Computed values

We ran HSE06 on CsBaCrO4 (space group P21/m) and found that its computed E_g is 2.3 eV. We ran r2SCAN on Mg2Ag4Au3 (space group C2/m, No. 12) and found that its computed E_g is 0.0 eV. When Sc2V4O9 (space group P2/c, No. 13) is calculated with HSE06, the computed E_g is 2.4 eV. We ran r2SCAN on arsenopyrite-type rhodium diantimonide and found that its computed E_g is 0.1 eV. We ran r2SCAN on HfRh5Al4 (space group P4/mmm, No. 123) and found that its computed E_g is 0.0 eV. We ran HSE06 on Cs2RbRuF6 (space group Fm-3m) and found that its computed E_g is 2.7 eV. When CoOF3 (space group C2/m, No. 12) is calculated with r2SCAN+U+rVV10, the computed E_g is 1.1 eV. When NH4BC4N4 (space group I41/a, No. 88) is calculated with HSE06, the computed E_g is 7.7 eV.